Calculated properties

## amorphous form of AlF3, reaction Al* + 3 F* + 3 Ga(NMe2)3(g) → Al vacancy + Al(NMe2)3(g) + 3 GaF(NMe2)2(g) at a top Al atom (originally bonded to 5 F), periodic surface cell, 1.39 nm² in area
HSE06-D3(BJ)//r2SCAN+rVV10 results
remark: r2SCAN+rVV10 missed its lab check on which materials etch; one site of one small amorphous model
overall reaction energy, normalized per atom removed: 4.86 eV

## bixbyite-structure In2O3(111) fluorinated to 3.4 F per nm², reaction In* + 3 F* + 2 CO(g) → In vacancy + InF3(CO)2(g) at a top In atom (originally bonded to 3 O and 3 F), periodic surface cell, 1.78 nm² in area
HSE06-D3(BJ)//r2SCAN+rVV10 results
remark: not checked against measurements
overall reaction energy, normalized per atom removed: 5.26 eV

## bulk crystalline ZnO (P63mc), etch reaction ZnO(s) + 2 Hacnac(g) → Zn(acnac)2(g) + H2O(g) (acnac = 4-iminopent-2-en-2-olate)
RPBE//r2SCAN+rVV10 results
remark: only r2SCAN+rVV10 has a lab check's verdict
overall reaction energy, normalized per atom removed: 0.00 eV

## bulk crystalline NiCl2 (R-3m), etch reaction NiCl2(s) + C2H6(g) → NiCl(C2H5)(g) + HCl(g)
rev-vdW-DF2//r2SCAN+rVV10 results
remark: only r2SCAN+rVV10 has a lab check's verdict; another spin state is close in energy
overall reaction energy, normalized per atom removed: 3.10 eV